Relaxed structures from a DFT study of interstitial N at the Si core of the basal 90° Shockley partial in SiC (P63mc)

They can include metastable forms and reference structures, such as a clean host or a free molecule. Learned potentials proposed many of the starting structures, and made any amorphous part.

The defect in the dipole's cell (C448NSi448, charge +1), relaxed in r2SCAN:
897
Lattice="19.5304 -20.1947 -1.4829 17.7455 20.1947 1.5496 0 0 12.3107" pbc="T T T"
C 7.013 -2.978 -0.084
Si 5.335 -2.252 -0.102
C 19.097 -17.97 -0.024
Si 20.899 -17.345 -0.028
C 20.981 -15.45 -0.006
C 15.679 -15.43 -0.003
Si 17.458 -14.803 0
Si 22.775 -14.826 -0.002
C 17.497 -12.909 0.018
C 22.815 -12.92 0.023
Si 15.735 -12.278 0.02
Si 21.043 -12.284 0.023
Si 26.389 -12.318 0.045
C 10.43 -10.418 0.027
C 15.738 -10.398 0.036
C 21.056 -10.387 0.04
C 26.401 -10.399 0.05
Si 13.965 -9.778 0.036
Si 19.277 -9.757 0.041
Si 24.622 -9.749 0.047
C 8.651 -7.951 0.005
C 29.983 -7.842 0.045
Si 10.423 -7.356 0.038
C 31.822 -5.324 0.03
Si 6.938 -4.851 -0.032
Si 28.189 -4.601 0.036
C 33.735 -2.811 0.003
C 28.175 -2.619 0.009
Si 31.967 -2.159 -0.007
C 13.945 -7.9 0.052
C 19.258 -7.858 0.058
C 24.621 -7.828 0.06
Si 15.701 -7.257 0.06
Si 21.03 -7.225 0.062
Si 26.405 -7.184 0.063
C 10.416 -5.508 0.061
C 15.65 -5.373 0.082
C 20.981 -5.329 0.08
C 26.392 -5.257 0.074
Si 12.142 -4.818 0.083
Si 17.397 -4.725 0.084
Si 22.752 -4.683 0.087
C 12.086 -2.934 0.129
C 17.281 -2.832 0.104
C 22.645 -2.783 0.118
Si 15.482 -2.217 0.117
Si 20.797 -2.179 0.105
Si 26.234 -2.104 0.099
C 15.251 -0.333 0.143
C 20.546 -0.297 0.103
Si 18.746 0.328 0.108
Si 23.951 0.385 0.13
Si 10.322 -2.407 0.155
C 25.756 -0.249 0.153
Si 13.423 0.279 0.193
C 9.896 -0.574 0.45
C 8.309 -0.558 1.1
C 4.439 -2.874 1.449
Si 7.892 -2.391 1.442
C 2.93 -0.317 1.418
C 29.434 -0.197 1.421
Si 4.759 0.293 1.368
C 4.936 2.184 1.432
Si 6.776 2.767 1.439
Si 18.241 -17.333 1.516
C 23.655 -15.471 1.533
C 18.325 -15.442 1.534
Si 14.825 -14.785 1.54
Si 20.109 -14.811 1.536
Si 7.77 -7.348 1.538
C 7.783 -5.494 1.521
C 31.005 -2.762 1.536
Si 2.716 -2.212 1.455
Si 34.671 -2.188 1.536
Si 29.209 -2.106 1.526
C 34.868 -0.293 1.509
Si 36.679 0.333 1.513
Si 31.342 0.392 1.483
C 31.557 2.269 1.525
Si 33.347 2.878 1.531
Si 28.181 3.007 1.532
C 6.818 4.676 1.494
C 12.211 9.772 1.55
Si 10.435 10.426 1.54
C 15.804 12.309 1.532
C 21.103 12.286 1.534
Si 17.588 12.933 1.529
Si 22.874 12.89 1.535
Si 12.249 12.964 1.529
C 17.648 14.826 1.51
C 22.912 14.765 1.512
Si 14.106 15.482 1.508
Si 19.439 15.454 1.504
C 19.556 17.351 1.474
Si 17.813 17.996 1.478
C 14.852 -12.901 1.556
C 20.151 -12.911 1.557
C 25.488 -12.946 1.576
Si 13.091 -12.272 1.557
Si 18.384 -12.281 1.559
Si 23.714 -12.295 1.567
C 13.089 -10.407 1.571
C 18.392 -10.391 1.576
C 23.729 -10.387 1.582
Si 11.315 -9.806 1.568
Si 16.617 -9.763 1.577
Si 27.295 -9.756 1.592
Si 21.948 -9.75 1.582
C 11.305 -7.945 1.577
C 16.594 -7.873 1.595
C 21.939 -7.841 1.598
C 27.304 -7.828 1.596
Si 13.057 -7.297 1.592
Si 18.358 -7.239 1.6
Si 23.719 -7.202 1.602
Si 29.094 -7.2 1.581
C 13.023 -5.424 1.618
C 18.303 -5.35 1.619
C 23.689 -5.292 1.62
C 29.116 -5.279 1.564
Si 9.545 -4.917 1.601
Si 14.756 -4.751 1.625
Si 20.062 -4.707 1.622
Si 30.936 -4.677 1.564
Si 25.476 -4.636 1.63
C 19.941 -2.812 1.641
Si 18.126 -2.197 1.644
Si 21.36 0.354 1.641
Si 26.321 0.608 1.624
C 10.507 2.084 1.647
C 15.931 2.204 1.642
C 21.222 2.245 1.623
C 26.441 2.4 1.594
Si 12.3 2.768 1.644
Si 17.689 2.842 1.629
Si 22.946 2.922 1.617
C 12.235 4.671 1.601
C 17.609 4.73 1.603
C 22.906 4.789 1.593
C 28.177 4.851 1.554
Si 8.625 5.284 1.56
Si 14.017 5.33 1.599
Si 19.371 5.374 1.598
Si 24.657 5.432 1.596
Si 29.946 5.446 1.551
C 8.636 7.216 1.554
C 13.992 7.238 1.576
C 19.338 7.264 1.578
C 24.643 7.299 1.579
C 29.953 7.314 1.566
Si 12.205 7.859 1.568
Si 17.556 7.883 1.575
Si 22.867 7.9 1.575
Si 28.18 7.92 1.569
C 17.552 9.773 1.556
C 22.858 9.77 1.561
Si 15.778 10.407 1.551
Si 21.09 10.401 1.555
Si 26.399 10.382 1.566
C 9.559 -3.087 1.665
C 14.654 -2.858 1.655
C 25.426 -2.702 1.687
Si 12.868 -2.26 1.677
Si 23.511 -2.124 1.668
C 17.912 -0.311 1.655
C 23.144 -0.246 1.67
Si 16.097 0.311 1.673
C 12.575 -0.378 1.759
Si 10.703 0.185 1.89
Si 7.492 0.207 2.748
C 5.619 -0.359 2.878
Si 20.9 -17.344 3.048
Si 6.938 -4.851 3.045
C 7.013 -2.978 2.993
Si 5.335 -2.252 2.976
C 32.208 -0.268 3.01
N 25.495 0.136 2.994
Si 2.072 0.322 2.965
Si 34.024 0.347 3.04
Si 28.771 0.486 3.016
C 7.683 2.105 2.968
C 2.238 2.214 2.987
Si 4.054 2.827 2.979
Si 5.929 5.331 3.034
C 14.981 14.84 3.05
C 20.292 14.809 3.047
Si 22.073 15.424 3.042
Si 16.783 15.465 3.045
C 16.896 17.364 3.022
C 19.1 -17.969 3.052
C 15.687 -15.426 3.074
C 20.982 -15.45 3.071
Si 17.463 -14.8 3.076
Si 22.776 -14.826 3.076
C 17.5 -12.907 3.094
C 22.815 -12.92 3.1
Si 15.738 -12.275 3.096
Si 21.044 -12.283 3.099
Si 26.39 -12.318 3.123
C 10.43 -10.417 3.103
C 15.738 -10.396 3.112
C 21.056 -10.386 3.117
C 26.402 -10.399 3.128
Si 13.966 -9.778 3.113
Si 19.277 -9.756 3.118
Si 24.623 -9.749 3.124
C 8.651 -7.951 3.083
C 13.945 -7.9 3.129
C 19.259 -7.858 3.135
C 24.624 -7.828 3.137
C 29.981 -7.84 3.129
Si 10.423 -7.355 3.115
Si 15.701 -7.257 3.137
Si 21.031 -7.223 3.139
Si 26.41 -7.189 3.139
C 10.416 -5.507 3.139
C 31.822 -5.325 3.108
Si 28.245 -4.66 3.121
C 28.309 -2.76 3.103
C 33.739 -2.813 3.081
Si 31.973 -2.162 3.072
C 34.196 2.236 3.063
C 28.956 2.34 3.081
Si 9.542 2.691 3.138
Si 30.744 2.921 3.075
C 9.526 4.624 3.117
C 14.932 4.71 3.144
C 20.268 4.748 3.142
C 25.546 4.804 3.134
C 30.795 4.796 3.089
Si 11.318 5.294 3.131
Si 16.704 5.356 3.138
Si 22.018 5.4 3.138
Si 27.298 5.458 3.101
C 11.311 7.217 3.109
C 16.671 7.254 3.117
C 21.992 7.279 3.118
C 27.294 7.318 3.105
Si 9.531 7.859 3.093
Si 14.884 7.872 3.112
Si 20.215 7.892 3.115
Si 25.52 7.915 3.113
C 9.54 9.782 3.081
C 14.884 9.771 3.092
C 20.208 9.773 3.097
C 25.513 9.773 3.106
Si 13.108 10.41 3.086
Si 18.438 10.407 3.091
Si 23.739 10.389 3.098
C 13.132 12.323 3.071
C 18.46 12.302 3.071
C 23.742 12.261 3.079
Si 14.925 12.942 3.068
Si 20.237 12.921 3.069
C 15.65 -5.373 3.159
C 20.982 -5.328 3.156
C 26.415 -5.266 3.151
Si 12.142 -4.818 3.161
Si 17.397 -4.724 3.162
Si 22.752 -4.68 3.16
C 12.086 -2.934 3.207
C 17.281 -2.832 3.182
C 22.636 -2.783 3.182
Si 10.322 -2.407 3.232
Si 15.482 -2.217 3.195
Si 20.796 -2.176 3.18
Si 26.495 -2.182 3.209
C 15.251 -0.333 3.222
C 20.56 -0.291 3.196
Si 18.752 0.33 3.194
Si 23.866 0.49 3.214
C 13.241 2.17 3.195
C 18.593 2.221 3.172
C 23.796 2.342 3.168
Si 15.013 2.819 3.177
Si 20.338 2.865 3.165
Si 25.553 2.933 3.183
Si 13.423 0.279 3.271
C 26.835 -0.317 3.425
C 9.896 -0.574 3.528
C 8.309 -0.558 4.178
Si 4.758 0.293 4.446
C 4.439 -2.874 4.527
Si 7.892 -2.391 4.519
Si 2.715 -2.212 4.532
C 2.929 -0.317 4.495
C 29.633 -0.223 4.493
C 4.936 2.184 4.51
Si 6.776 2.767 4.516
C 18.004 19.892 4.531
Si 18.247 -17.331 4.595
C 23.655 -15.47 4.611
C 18.328 -15.439 4.612
Si 14.841 -14.768 4.618
Si 20.111 -14.81 4.614
C 14.861 -12.889 4.634
C 20.152 -12.91 4.634
Si 13.094 -12.269 4.635
Si 18.385 -12.28 4.636
Si 23.714 -12.295 4.645
C 13.09 -10.405 4.648
Si 11.315 -9.805 4.645
Si 7.769 -7.348 4.615
C 7.783 -5.493 4.599
C 31.035 -2.78 4.636
Si 34.675 -2.188 4.615
Si 29.259 -2.106 4.623
C 34.874 -0.293 4.581
Si 36.682 0.334 4.588
Si 31.423 0.379 4.557
C 31.582 2.269 4.602
Si 33.361 2.881 4.606
Si 28.169 3.028 4.643
C 6.818 4.676 4.572
C 28.177 4.867 4.634
Si 8.625 5.284 4.638
Si 29.949 5.453 4.633
C 8.636 7.216 4.632
C 29.954 7.319 4.644
Si 12.205 7.859 4.646
Si 28.18 7.922 4.645
C 12.21 9.772 4.628
C 17.551 9.774 4.633
C 22.858 9.77 4.639
Si 10.435 10.426 4.621
Si 15.778 10.407 4.628
Si 21.09 10.402 4.632
Si 26.399 10.382 4.643
C 15.803 12.309 4.609
C 21.103 12.287 4.612
Si 17.588 12.933 4.607
Si 22.874 12.89 4.613
Si 12.249 12.963 4.607
C 17.648 14.826 4.587
C 22.911 14.766 4.59
Si 14.107 15.48 4.586
Si 19.439 15.454 4.581
C 19.556 17.351 4.551
Si 17.813 17.996 4.554
C 25.488 -12.946 4.654
C 18.392 -10.39 4.653
C 23.729 -10.387 4.659
Si 16.617 -9.762 4.655
Si 27.295 -9.755 4.671
Si 21.947 -9.75 4.659
C 11.305 -7.945 4.655
C 16.594 -7.873 4.673
C 21.938 -7.842 4.675
C 27.305 -7.827 4.677
Si 13.057 -7.297 4.67
Si 18.358 -7.239 4.677
Si 23.718 -7.203 4.678
Si 29.095 -7.199 4.677
C 13.023 -5.424 4.695
C 18.303 -5.35 4.696
C 23.687 -5.295 4.691
C 29.122 -5.278 4.675
Si 9.545 -4.916 4.679
Si 14.756 -4.751 4.703
Si 20.062 -4.708 4.698
Si 30.947 -4.683 4.654
Si 25.471 -4.638 4.688
C 9.559 -3.087 4.743
C 14.654 -2.859 4.732
C 19.942 -2.814 4.716
C 25.414 -2.707 4.696
Si 18.127 -2.198 4.721
Si 23.52 -2.136 4.702
C 17.913 -0.313 4.735
Si 21.394 0.353 4.74
C 10.507 2.084 4.724
C 15.931 2.203 4.721
C 21.231 2.243 4.711
C 26.443 2.351 4.724
Si 12.3 2.768 4.721
Si 17.69 2.842 4.709
Si 22.952 2.921 4.717
C 12.235 4.671 4.679
C 17.609 4.73 4.682
C 22.908 4.789 4.687
Si 14.017 5.331 4.677
Si 19.371 5.374 4.678
Si 24.659 5.432 4.669
C 13.992 7.238 4.654
C 19.337 7.264 4.657
C 24.644 7.3 4.652
Si 17.556 7.883 4.653
Si 22.867 7.901 4.654
Si 12.868 -2.26 4.755
C 12.575 -0.378 4.837
C 23.216 -0.257 4.754
Si 16.098 0.311 4.752
Si 10.702 0.185 4.967
Si 26.829 0.57 5.136
Si 7.491 0.207 5.826
C 5.618 -0.359 5.956
Si 2.072 0.322 6.043
Si 28.926 0.573 6.035
C 7.683 2.105 6.046
C 19.102 -17.968 6.131
Si 20.901 -17.343 6.127
C 20.983 -15.449 6.149
Si 6.938 -4.851 6.123
C 7.013 -2.978 6.071
Si 5.335 -2.252 6.054
C 32.252 -0.27 6.096
Si 34.046 0.348 6.123
C 2.238 2.214 6.065
C 34.206 2.239 6.142
Si 4.054 2.827 6.057
Si 5.929 5.331 6.112
C 13.132 12.323 6.15
C 18.46 12.302 6.149
Si 14.925 12.941 6.146
Si 20.237 12.922 6.147
C 14.982 14.839 6.128
C 20.292 14.81 6.124
Si 22.073 15.425 6.12
Si 16.784 15.465 6.123
C 16.899 17.363 6.099
C 15.693 -15.422 6.153
Si 17.467 -14.798 6.155
Si 22.776 -14.826 6.154
C 17.502 -12.905 6.173
C 22.815 -12.92 6.178
Si 15.74 -12.272 6.175
Si 21.044 -12.284 6.177
Si 26.389 -12.318 6.201
C 10.43 -10.414 6.181
C 15.739 -10.394 6.191
C 21.056 -10.387 6.194
C 26.401 -10.399 6.206
Si 13.966 -9.777 6.191
Si 19.276 -9.756 6.196
Si 24.623 -9.748 6.202
C 8.65 -7.95 6.161
C 13.945 -7.899 6.207
C 19.258 -7.858 6.213
C 24.622 -7.828 6.214
C 29.984 -7.842 6.214
Si 10.423 -7.355 6.193
Si 15.701 -7.257 6.215
Si 21.03 -7.225 6.216
Si 26.407 -7.182 6.215
C 10.416 -5.507 6.216
C 15.65 -5.374 6.237
C 20.981 -5.33 6.232
C 26.395 -5.253 6.226
C 31.828 -5.329 6.194
Si 12.142 -4.818 6.238
Si 17.397 -4.725 6.239
Si 22.752 -4.684 6.233
Si 28.197 -4.595 6.198
C 22.648 -2.784 6.244
C 33.752 -2.817 6.164
C 28.193 -2.613 6.174
Si 31.992 -2.161 6.159
C 23.858 2.274 6.244
C 29.048 2.426 6.158
Si 9.542 2.691 6.215
Si 20.341 2.862 6.247
Si 25.563 2.973 6.247
Si 30.793 2.964 6.153
C 9.526 4.625 6.195
C 14.932 4.71 6.221
C 20.268 4.746 6.221
C 25.545 4.83 6.208
C 30.823 4.83 6.165
Si 11.318 5.294 6.208
Si 16.704 5.356 6.216
Si 22.019 5.401 6.22
Si 27.299 5.472 6.18
C 11.311 7.217 6.186
C 16.67 7.254 6.194
C 21.992 7.28 6.198
C 27.294 7.328 6.183
Si 9.531 7.86 6.171
Si 14.884 7.872 6.19
Si 20.215 7.892 6.193
Si 25.519 7.917 6.189
C 9.54 9.782 6.161
C 14.884 9.771 6.17
C 20.208 9.773 6.174
C 25.512 9.775 6.183
Si 13.108 10.41 6.165
Si 18.438 10.407 6.169
Si 23.739 10.391 6.175
C 23.742 12.262 6.157
C 12.086 -2.934 6.285
C 17.281 -2.833 6.259
Si 10.322 -2.407 6.31
Si 15.482 -2.218 6.273
Si 20.804 -2.182 6.252
Si 26.244 -2.088 6.274
C 15.25 -0.333 6.299
C 20.572 -0.299 6.272
Si 13.423 0.278 6.348
Si 18.76 0.328 6.27
Si 24.041 0.385 6.302
C 13.241 2.17 6.272
C 18.596 2.22 6.251
Si 15.012 2.819 6.255
C 25.83 -0.24 6.419
C 9.896 -0.574 6.605
C 8.309 -0.558 7.256
Si 4.758 0.294 7.524
C 4.438 -2.873 7.605
Si 7.892 -2.391 7.597
Si 2.715 -2.212 7.61
C 2.928 -0.316 7.574
C 29.674 -0.203 7.552
Si 31.448 0.384 7.632
C 4.935 2.184 7.588
Si 6.776 2.767 7.594
C 6.818 4.675 7.65
C 19.557 17.351 7.629
Si 17.814 17.996 7.633
C 18.004 19.893 7.609
Si 18.248 -17.331 7.675
C 23.655 -15.47 7.689
C 18.329 -15.44 7.691
Si 14.836 -14.774 7.693
Si 20.112 -14.81 7.692
C 14.858 -12.893 7.71
C 20.153 -12.91 7.712
C 25.488 -12.946 7.732
Si 13.094 -12.268 7.713
Si 18.386 -12.28 7.715
Si 23.713 -12.295 7.722
C 13.09 -10.404 7.727
C 18.392 -10.391 7.731
C 23.728 -10.387 7.737
Si 11.315 -9.805 7.724
Si 16.617 -9.762 7.734
Si 21.945 -9.753 7.737
Si 27.294 -9.752 7.747
C 11.305 -7.944 7.733
Si 7.77 -7.348 7.693
Si 13.057 -7.297 7.748
Si 29.088 -7.183 7.747
C 7.783 -5.493 7.676
C 29.105 -5.245 7.738
Si 30.938 -4.671 7.727
C 31.015 -2.769 7.702
Si 34.681 -2.188 7.695
Si 29.231 -2.062 7.683
C 34.883 -0.292 7.668
Si 36.686 0.334 7.67
C 31.6 2.276 7.681
Si 33.371 2.885 7.687
Si 28.174 3.032 7.701
C 28.179 4.875 7.709
Si 8.625 5.284 7.715
Si 24.658 5.438 7.744
Si 29.952 5.458 7.707
C 8.636 7.216 7.71
C 13.992 7.238 7.731
C 19.337 7.264 7.734
C 24.641 7.305 7.73
C 29.955 7.323 7.722
Si 12.205 7.859 7.723
Si 17.556 7.883 7.73
Si 22.867 7.904 7.732
Si 28.181 7.926 7.723
C 12.211 9.772 7.706
C 17.552 9.773 7.711
C 22.858 9.773 7.717
Si 10.435 10.426 7.702
Si 15.778 10.407 7.706
Si 21.089 10.403 7.71
Si 26.399 10.383 7.721
C 15.804 12.309 7.688
C 21.102 12.287 7.69
Si 17.588 12.933 7.684
Si 22.874 12.891 7.69
Si 12.251 12.962 7.689
C 17.649 14.825 7.665
C 22.911 14.766 7.667
Si 14.112 15.478 7.668
Si 19.439 15.454 7.659
C 16.593 -7.873 7.751
C 21.934 -7.847 7.753
C 27.302 -7.821 7.752
Si 18.357 -7.24 7.755
Si 23.712 -7.209 7.756
C 13.023 -5.424 7.773
C 18.302 -5.352 7.773
C 23.673 -5.307 7.77
Si 9.545 -4.916 7.757
Si 14.756 -4.751 7.78
Si 20.061 -4.711 7.775
Si 25.454 -4.651 7.776
C 9.559 -3.087 7.821
C 14.654 -2.859 7.81
C 19.943 -2.817 7.79
C 25.361 -2.751 7.804
Si 12.868 -2.26 7.833
Si 18.128 -2.199 7.797
Si 23.495 -2.152 7.798
C 17.914 -0.314 7.808
C 23.219 -0.271 7.831
Si 16.099 0.31 7.827
Si 21.411 0.346 7.811
C 10.507 2.084 7.802
C 15.931 2.203 7.798
C 21.241 2.236 7.785
C 26.436 2.386 7.779
Si 12.299 2.768 7.799
Si 17.69 2.842 7.785
Si 22.975 2.887 7.782
C 12.234 4.671 7.756
C 17.609 4.73 7.759
C 22.915 4.769 7.756
Si 14.017 5.331 7.754
Si 19.37 5.373 7.755
C 12.574 -0.378 7.914
Si 10.702 0.185 8.045
Si 26.632 0.538 8.004
Si 7.491 0.207 8.903
C 5.619 -0.359 9.034
Si 28.839 0.545 9.013
C 7.013 -2.978 9.149
Si 5.335 -2.252 9.131
Si 2.071 0.323 9.123
C 7.683 2.105 9.123
C 2.238 2.214 9.145
Si 4.054 2.827 9.136
C 19.099 -17.969 9.212
Si 20.899 -17.344 9.206
C 15.687 -15.425 9.229
C 20.982 -15.45 9.228
Si 17.463 -14.8 9.232
Si 22.776 -14.826 9.232
C 8.651 -7.951 9.239
Si 6.938 -4.851 9.201
C 33.744 -2.816 9.238
C 28.178 -2.606 9.245
Si 31.98 -2.158 9.23
C 32.25 -0.268 9.182
Si 34.044 0.349 9.206
C 34.209 2.239 9.223
C 29.01 2.393 9.219
Si 30.773 2.945 9.22
C 30.812 4.816 9.24
Si 5.929 5.331 9.19
Si 9.53 7.86 9.249
C 9.539 9.782 9.239
C 14.885 9.771 9.248
Si 13.108 10.41 9.243
Si 18.439 10.407 9.247
C 13.134 12.322 9.229
C 18.46 12.302 9.227
C 23.742 12.263 9.234
Si 14.926 12.941 9.225
Si 20.237 12.922 9.224
C 14.985 14.837 9.208
C 20.292 14.81 9.202
Si 22.073 15.425 9.198
Si 16.786 15.465 9.202
C 16.903 17.363 9.179
C 17.5 -12.907 9.25
C 22.815 -12.92 9.256
Si 15.738 -12.275 9.253
Si 21.043 -12.285 9.256
Si 26.389 -12.317 9.278
C 10.43 -10.416 9.26
C 15.738 -10.396 9.269
C 21.055 -10.388 9.272
C 26.401 -10.398 9.283
Si 13.966 -9.778 9.269
Si 19.276 -9.758 9.274
Si 24.622 -9.749 9.28
C 13.945 -7.9 9.285
C 19.255 -7.861 9.291
C 24.62 -7.829 9.292
C 29.98 -7.833 9.285
Si 10.423 -7.356 9.271
Si 15.701 -7.257 9.293
Si 21.027 -7.229 9.294
Si 26.405 -7.184 9.294
C 10.416 -5.508 9.294
C 15.65 -5.374 9.315
C 20.975 -5.335 9.311
C 26.392 -5.261 9.305
C 31.822 -5.324 9.267
Si 12.142 -4.818 9.316
Si 17.398 -4.726 9.317
Si 22.743 -4.692 9.314
Si 28.188 -4.587 9.271
C 17.283 -2.833 9.336
C 22.626 -2.795 9.333
Si 15.483 -2.218 9.35
Si 20.794 -2.184 9.332
Si 26.23 -2.084 9.345
C 20.563 -0.3 9.34
Si 18.756 0.327 9.343
C 13.24 2.17 9.35
C 18.597 2.219 9.326
C 23.86 2.268 9.324
Si 9.542 2.691 9.293
Si 15.012 2.819 9.332
Si 20.344 2.86 9.318
Si 25.561 2.979 9.306
C 9.526 4.624 9.272
C 14.931 4.71 9.299
C 20.269 4.745 9.296
C 25.542 4.837 9.283
Si 11.318 5.294 9.286
Si 16.703 5.356 9.293
Si 22.022 5.392 9.289
Si 27.298 5.474 9.253
C 11.31 7.217 9.264
C 16.67 7.254 9.272
C 21.994 7.275 9.272
C 27.294 7.33 9.261
Si 14.883 7.872 9.267
Si 20.216 7.891 9.269
Si 25.519 7.919 9.266
C 20.208 9.772 9.252
C 25.512 9.776 9.261
Si 23.739 10.392 9.253
C 12.086 -2.934 9.362
Si 10.322 -2.407 9.388
C 15.25 -0.334 9.375
Si 13.422 0.278 9.425
Si 24.03 0.377 9.384
C 25.825 -0.225 9.48
C 9.896 -0.574 9.683
C 8.309 -0.558 10.333
C 29.614 -0.203 10.594
Si 4.759 0.293 10.602
C 4.439 -2.874 10.683
Si 7.892 -2.391 10.675
Si 2.716 -2.212 10.688
C 2.93 -0.317 10.652
Si 31.404 0.384 10.695
C 4.936 2.184 10.666
Si 6.776 2.767 10.672
C 6.818 4.675 10.727
C 17.65 14.825 10.744
C 22.911 14.766 10.745
Si 14.109 15.48 10.743
Si 19.44 15.454 10.737
C 19.557 17.351 10.708
Si 17.815 17.996 10.712
C 18.002 19.893 10.693
Si 18.239 -17.333 10.753
C 23.655 -15.471 10.766
C 18.323 -15.442 10.769
Si 14.831 -14.778 10.77
Si 20.109 -14.811 10.77
C 14.856 -12.897 10.788
C 20.151 -12.911 10.791
C 25.488 -12.946 10.809
Si 13.092 -12.272 10.791
Si 18.384 -12.281 10.793
Si 23.713 -12.295 10.8
C 13.089 -10.407 10.805
C 18.391 -10.392 10.81
C 23.728 -10.388 10.815
Si 11.315 -9.806 10.802
Si 16.616 -9.764 10.812
Si 21.945 -9.753 10.815
Si 27.294 -9.753 10.825
C 11.305 -7.945 10.811
C 16.593 -7.874 10.829
C 21.933 -7.847 10.831
C 27.301 -7.822 10.831
Si 7.77 -7.348 10.771
Si 13.057 -7.297 10.826
Si 18.357 -7.24 10.833
Si 23.711 -7.209 10.834
Si 29.087 -7.183 10.821
C 7.783 -5.494 10.754
C 29.102 -5.246 10.81
Si 9.545 -4.917 10.834
Si 30.933 -4.67 10.801
C 31.004 -2.767 10.775
Si 34.673 -2.187 10.772
Si 29.216 -2.066 10.75
C 34.867 -0.292 10.755
Si 36.678 0.334 10.753
C 31.584 2.271 10.753
C 26.421 2.397 10.844
Si 33.36 2.882 10.761
Si 28.164 3.026 10.765
C 12.234 4.671 10.834
C 17.609 4.73 10.835
C 22.914 4.771 10.831
C 28.176 4.869 10.783
Si 8.625 5.284 10.793
Si 14.017 5.331 10.832
Si 19.37 5.373 10.829
Si 24.655 5.442 10.818
Si 29.948 5.453 10.781
C 8.635 7.216 10.787
C 13.991 7.238 10.809
C 19.337 7.264 10.81
C 24.641 7.306 10.809
C 29.954 7.319 10.798
Si 12.204 7.86 10.801
Si 17.556 7.883 10.807
Si 22.866 7.904 10.807
Si 28.181 7.924 10.801
C 12.209 9.773 10.784
C 17.552 9.773 10.789
C 22.858 9.772 10.793
Si 10.433 10.43 10.776
Si 15.778 10.407 10.784
Si 21.089 10.403 10.787
Si 26.399 10.382 10.799
C 15.805 12.309 10.766
C 21.102 12.287 10.767
Si 17.589 12.933 10.763
Si 22.874 12.891 10.768
Si 12.249 12.966 10.764
C 13.023 -5.424 10.851
C 18.302 -5.352 10.852
C 23.671 -5.307 10.85
Si 14.756 -4.751 10.858
Si 20.061 -4.71 10.855
Si 25.451 -4.655 10.85
C 9.559 -3.087 10.898
C 14.655 -2.859 10.888
C 19.943 -2.816 10.873
C 25.354 -2.755 10.878
Si 12.869 -2.26 10.91
Si 18.127 -2.198 10.876
Si 23.485 -2.157 10.877
C 17.909 -0.314 10.883
C 23.182 -0.276 10.896
Si 16.096 0.31 10.903
Si 21.385 0.347 10.879
C 10.507 2.084 10.879
C 15.93 2.203 10.874
C 21.236 2.238 10.86
Si 12.299 2.768 10.876
Si 17.689 2.842 10.86
Si 22.969 2.892 10.852
C 12.575 -0.378 10.992
Si 26.603 0.553 11.029
Si 10.703 0.185 11.122
Si 7.492 0.207 11.981
C 5.619 -0.359 12.111
Si 28.783 0.545 12.066
Si 2.072 0.322 12.2
C 7.683 2.105 12.201
C 2.238 2.214 12.222
Si 4.054 2.827 12.213
C 32.182 -0.265 12.269
Si 34.011 0.349 12.289
C 34.191 2.237 12.302
C 29.001 2.384 12.286
Si 30.762 2.941 12.291
C 9.526 4.624 12.35
C 30.807 4.811 12.317
Si 5.929 5.331 12.268
Si 27.301 5.466 12.332
C 11.31 7.217 12.342
C 16.67 7.254 12.349
C 21.992 7.28 12.347
C 27.296 7.323 12.34
Si 9.53 7.859 12.326
Si 14.884 7.872 12.345
Si 20.215 7.892 12.346
Si 25.52 7.914 12.347
C 9.539 9.782 12.314
C 14.885 9.771 12.326
C 20.208 9.773 12.329
C 25.513 9.773 12.339
Si 13.108 10.411 12.32
Si 18.439 10.407 12.324
Si 23.739 10.39 12.33
C 13.133 12.323 12.304
C 18.461 12.302 12.305
C 23.742 12.261 12.312
Si 14.926 12.942 12.301
Si 20.237 12.921 12.302
C 14.982 14.839 12.284
C 20.293 14.81 12.28
Si 22.074 15.425 12.276
Si 16.784 15.465 12.278
C 16.897 17.364 12.256
C 13.241 2.17 12.427
C 18.591 2.221 12.401
C 23.85 2.279 12.404
Si 9.542 2.691 12.371
Si 15.012 2.819 12.409
Si 20.336 2.864 12.392
Si 25.551 2.996 12.359
C 14.932 4.71 12.376
C 20.267 4.748 12.371
C 25.54 4.841 12.362
Si 11.318 5.294 12.363
Si 16.704 5.356 12.371
Si 22.018 5.401 12.363
C 18.004 19.892 13.768
